Simulation summary

crystal, system, functional, remark, result
"near-interfacial V_O in an amorphous Al2O3/InGa3Zn2O8 bilayer, both layers amorphous", "3.1 Å into the amorphous Al2O3 from interface 2, at a site bonded to 3 Al", HISS, one site in one model; one charge is only metastable; a lower structure may be missing; the same calculation in HSE06 missed its lab check, transition level above valence band of amorphous InGa3Zn2O8 (+2/+1) 5.33 eV; transition level above valence band of amorphous InGa3Zn2O8 (+2/0) 4.80 eV
"O-deficient site (V_O) with 2 H added, close to the a-HfO2/a-InGa3Zn2O8 interface", 0.1 Å into the amorphous HfO2 from interface 2, HISS, one site in one model; the glass itself may hold the carrier; the passivant doesn't stay bonded at the defect; includes a wider rearrangement of the stack; the same calculation in HSE06 missed its lab check, transition level above valence band of amorphous InGa3Zn2O8 (+4/+2) 3.36 eV